Simulation summary

crystal & space group & system & method & result & expt. \\
\hline
hexagonal NbTi$_5$ & P6/mmm & - & HSE06 & computed energy band gap 0.0 eV & - \\
cubic CoGaRuZr & F$\bar{4}$3m & - & WC & mean density of states in a window of roughly ±0.2 eV centred on E$_F$ 0.148 states/eV per atom & - \\
cubic ordered AgCl$_{0.75}$Br$_{0.25}$ & Pm$\bar{3}$m & - & r²SCAN & cell volume per atom 22 A^3/atom & - \\
tetragonal SiTa$_2$ & I4/mcm & under biaxial strain of +3% in the (001) plane & PBEsol+SOC & computed energy band gap 0.0 eV & unstrained SiTa2 (I4/mcm): band gap 0 eV (metallic, no gap) \\